First-principles data

Compound; Symmetry; System; Functional; Remark; Result
orthorhombic ZnSiN2; Pna21; +5.4% shear strain between [001] and [100]; r2SCAN+D3(BJ)-ATM; -; "ΔE vs. the undeformed cell 9.439 meV per atom; shear stress 5.480 GPa"
2H-WS2; P63/mmc; +2.25% uniaxial strain along [11-20]; rev-vdW-DF2; -; "ΔE vs. the undeformed cell 5.975 meV per atom; uniaxial stress (tension positive) 4.731 GPa"
A15 niobium-germanium; -; +3% uniaxial strain along [001]; WC; doubtful; ΔE vs. the undeformed cell 5.703 meV per atom
PtCu3; Pm-3m; +2.4% biaxial strain in the (001) plane; MEAM (force field); -; "ΔE vs. the undeformed cell 5.452 meV per atom; mean in-plane stress σ_∥ (positive = tensile) 2.734 GPa"
chromium tetraboride; Immm; +1.6% biaxial strain in the (001) plane, other dimensions held; PET-OMAD-S (machine-learned potential); -; "ΔE vs. the undeformed cell 6.745 meV per atom; mean in-plane stress σ_∥ (positive = tensile) 8.960 GPa"
intermetallic MnCoPtNi; Pmmm; -0.75% biaxial strain in the (001) plane; MACE-MPA-0 (machine-learned potential); -; "ΔE vs. the undeformed cell 1.274 meV per atom; mean in-plane stress σ_∥ (positive = tensile) -2.154 GPa"
AlGaNP; R3m; -0.5% biaxial strain in the (0001) plane; MACE-MPA-0 (machine-learned potential); -; "ΔE vs. the undeformed cell 0.444 meV per atom; mean in-plane stress σ_∥ (positive = tensile) -0.889 GPa"
LaAuSe2 (lanthanum gold selenide); Pnnm; -4.5% biaxial strain in the (010) plane; r²SCAN; -; "ΔE vs. the undeformed cell 13.08 meV per atom; mean in-plane stress σ_∥ (positive = tensile) -1.681 GPa"
Sn3Pb2Si3 (tin lead silicide); P3m1; -0.5% biaxial strain in the (10-10) plane; PBEsol+D3(BJ); -; "ΔE vs. the undeformed cell 0.491 meV per atom; mean in-plane stress σ_∥ (positive = tensile) -0.538 GPa"
BeZnTe2 (beryllium zinc telluride); Pmn21; -1.2% uniaxial strain along [001]; r²SCAN; -; "ΔE vs. the undeformed cell 0.677 meV per atom; uniaxial stress (tension positive) -0.703 GPa"
intermetallic MgSc2Pd3; P4/mmm; +3.6% uniaxial strain along [110], other dimensions held; PET-OMat-S (machine-learned potential); -; "ΔE vs. the undeformed cell 10.35 meV per atom; uniaxial stress (tension positive) 5.034 GPa"
GePTe3; R-3; -1.5% biaxial strain in the (0001) plane; r2SCAN+D3(BJ); doubtful: it relaxed to a cell whose proportions differ from the given one's by over 8%; "ΔE vs. the undeformed cell 2.812 meV per atom; mean in-plane stress σ_∥ (positive = tensile) -0.941 GPa"
KCuCl2 (potassium copper chloride); I-42d; +1.5% biaxial strain in the (001) plane, other dimensions held; CHGNet 0.3.0 (machine-learned potential); -; "ΔE vs. the undeformed cell 2.172 meV per atom; mean in-plane stress σ_∥ (positive = tensile) 0.847 GPa"
SnGe6Si; I-4; +3% biaxial strain in the (001) plane; LDA; -; "ΔE vs. the undeformed cell 14.85 meV per atom; mean in-plane stress σ_∥ (positive = tensile) 3.332 GPa"
fluorite cadmium(II) fluoride; -; -2.25% uniaxial strain along [111]; PBEsol+D3; -; "ΔE vs. the undeformed cell 1.717 meV per atom; uniaxial stress (tension positive) -1.917 GPa"
Ba3SrTa2O9; P-3m1; -2% biaxial strain in the (0001) plane; PET-OMat-S (machine-learned potential); -; "ΔE vs. the undeformed cell 7.206 meV per atom; mean in-plane stress σ_∥ (positive = tensile) -3.701 GPa"
HfTaNbC2 (hafnium tantalum niobium carbide); Imm2; -1% biaxial strain in the (001) plane; MACE-MPA-0 (machine-learned potential); -; "ΔE vs. the undeformed cell 3.988 meV per atom; mean in-plane stress σ_∥ (positive = tensile) -4.746 GPa"
Sr6ZrO8 (strontium zirconium oxide); Fm-3m; +1.5% uniaxial strain along [111]; MACE-MPA-0 (machine-learned potential); -; "ΔE vs. the undeformed cell 1.599 meV per atom; uniaxial stress (tension positive) 1.922 GPa"
Sr2RuH6; Fm-3m; +3% biaxial strain in the (001) plane, other dimensions held; LDA; -; "ΔE vs. the undeformed cell 8.170 meV per atom; mean in-plane stress σ_∥ (positive = tensile) 3.766 GPa"
In4SnO8 (indium tin oxide); C2/m; -1.6% uniaxial strain along [001]; GGA-PBEsol; -; "ΔE vs. the undeformed cell 1.012 meV per atom; uniaxial stress (tension positive) -1.319 GPa"
SrRu2O6 (strontium ruthenium oxide); P-31m; +1.6% biaxial strain in the (10-10) plane, other dimensions held; HSE; doubtful: the cell isn't fully relaxed; "ΔE vs. the undeformed cell 4.115 meV per atom; mean in-plane stress σ_∥ (positive = tensile) 3.177 GPa"
hexagonal GaInO3; P63/mmc; +2.25% shear strain between [0001] and [11-20]; r2SCAN+D4; -; "ΔE vs. the undeformed cell 1.858 meV per atom; shear stress 2.316 GPa"
delta-Al3Pd2; P-3m1; +2% biaxial strain in the (11-20) plane, other dimensions held; PET-OMat-S (machine-learned potential); -; "ΔE vs. the undeformed cell 11.35 meV per atom; mean in-plane stress σ_∥ (positive = tensile) 5.348 GPa"
rhombohedral bismuth(III) telluride; R-3m; +1.5% uniaxial strain along [11-20]; r2SCAN+rVV10; -; "ΔE vs. the undeformed cell 1.204 meV per atom; uniaxial stress (tension positive) 0.733 GPa"
Ga2In2BAs5; I-4m2; +4.5% uniaxial strain along [110]; PET-OMAD-S (machine-learned potential); -; "ΔE vs. the undeformed cell 9.039 meV per atom; uniaxial stress (tension positive) 2.964 GPa"
Ca4Si2Se7S; Pm; +1.6% biaxial strain in the (100) plane, other dimensions held; PET-OMAD-S+D3(BJ) (machine-learned potential); -; "ΔE vs. the undeformed cell 3.470 meV per atom; mean in-plane stress σ_∥ (positive = tensile) 1.426 GPa"
intermetallic TaCr2Mn; F-43m; +1.2% biaxial strain in the (111) plane; PET-OMat-S (machine-learned potential); -; "ΔE vs. the undeformed cell 3.572 meV per atom; mean in-plane stress σ_∥ (positive = tensile) 3.725 GPa"
zirconium germanate; Cmmm; -1.5% biaxial strain in the (010) plane; mBEEF; -; "ΔE vs. the undeformed cell 13.72 meV per atom; mean in-plane stress σ_∥ (positive = tensile) -10.85 GPa"
La4N2S3; C2/c; -1.5% uniaxial strain along [010]; GGA-PBEsol; -; "ΔE vs. the undeformed cell 1.895 meV per atom; uniaxial stress (tension positive) -1.764 GPa"
γ-Si3N4; Fd-3m; +4.5% uniaxial strain along [111]; GFN1-xTB (tight binding); -; "ΔE vs. the undeformed cell 26.06 meV per atom; uniaxial stress (tension positive) 20.23 GPa"
Rh2Cu3; R-3m; +1.5% biaxial strain in the (0001) plane, other dimensions held; PET-MAD-S 1.6 (machine-learned potential); -; "ΔE vs. the undeformed cell 6.794 meV per atom; mean in-plane stress σ_∥ (positive = tensile) 5.549 GPa"
Cd5Se3Te2; R3m; +1.5% uniaxial strain along [0001], other dimensions held; GGA-PBEsol; -; "ΔE vs. the undeformed cell 1.599 meV per atom; uniaxial stress (tension positive) 1.111 GPa"